Calculated properties

## YPt2Al (P63/mmc), (10-10) surface, 7.5 Å film
DFT-LDA results
theoretical band gap: 0.00 eV

## trigonal S3SeVW (P3m1), Se_i^0 center, 36-atom simulation cell, with respect to the elemental phases
PET-OMat-S (machine-learned potential) results
remark: doubtful: it includes the strain energy of another functional's geometry
defect formation energy: 2.27 eV